Formula; Symmetry; Functional; Result
TiNbTe₄; P2/c, monoclinic; r2SCAN+D4; bulk modulus 28 GPa
Mg₃HgPo₄; Pmn2₁, orthorhombic; r2SCAN+rVV10; bulk modulus 34 GPa
VTcN₄H₄; Pmma, orthorhombic; r2SCAN; bulk modulus 66 GPa
ZrAgBi; P4/nmm, tetragonal; rev-vdW-DF2; magnetic moment 0.00 μB per atom
(101̄5)-oriented ZnSi₂ surface; P6₃/mmc, hexagonal; r2SCAN+D4; surface energy 0.73 J/m²
perovskite zinc metagermanate; Pnma, orthorhombic; r2SCAN; "lattice thermal conductivity along a at 300 K by the Boltzmann equation in r2SCAN 6.90 W/(m K); lattice thermal conductivity along b at 300 K by the Boltzmann equation in r2SCAN 7.04 W/(m K); lattice thermal conductivity along c at 300 K by the Boltzmann equation in r2SCAN 6.65 W/(m K); free path beyond which half of the heat is carried at 300 K by the Boltzmann equation in r2SCAN 29.8 nm; mean lattice thermal conductivity with one isotope of each element at 300 K by the Boltzmann equation in r2SCAN 6.99 W/(m K); share of the heat-carrying phonons' scattering that is by four-phonon collisions at 300 K by the Boltzmann equation in r2SCAN 15.1 %"
TaBi₇H₂; C2/m, monoclinic; r2SCAN, intrinsic part, bands filled at 300 K; "spin Hall conductivity in r2SCAN 610 ħ/e S/cm; spin Hall conductivity in r2SCAN with the spin along its own flow 234 ħ/e S/cm"
(110)-oriented Au₂Be₃ surface; Cmcm, orthorhombic; r2SCAN; surface energy 1.05 J/m²
MgCd₃Te₄; Amm2, orthorhombic; HSEsol; "calculated least direct gap 1.83 eV; calculated band gap with spin-orbit coupling 1.54 eV; density 5.34 g/cm³; energy above competing phases 2 meV/atom"
MnSi₄P₅; P1, triclinic; r2SCAN; magnetic moment 0.00 μB per atom
Sr₆La₂Al₅Ta₃O₂₄; R3̄m, rhombohedral; r2SCAN; volume 11.6 Å³ per atom
SnC2H6F2; P21/c; r2SCAN+rVV10; volume 10.3 Å³ per atom
NaYCd2Te2Se2; R-3m; r2SCAN+rVV10; magnetic moment 0.00 μB per atom
CrRh₃O₆; R3, rhombohedral; a search for other structures (r2SCAN, from learned potentials' guesses); height above the crystal of the lowest other structure that a search finds 2 meV per atom
(100)-oriented LiBiS₂ surface; Fd3̄m, cubic; r2SCAN; surface energy 0.31 J/m²
(110)-oriented InGa₄S₅ surface; Pnnm, orthorhombic; r2SCAN+rVV10; surface energy 0.47 J/m²